Computed values

With DFT (PBEsol), we obtain for Ni6Mn [C2/m, no. 12] an average Ni-site bond length (12 nearest neighbors) of 2.463 Å.
With r2SCAN meta-GGA, we obtain for Ni7Ta [C2/m, no. 12] an average Ni-site bond length (12 nearest neighbors) of 2.515 Å.
Calculations on Cu4Ag3Ni [P2/m, no. 10] with DFT (PBEsol) yield an average Ni-site bond length (12 nearest neighbors) of 2.676 Å.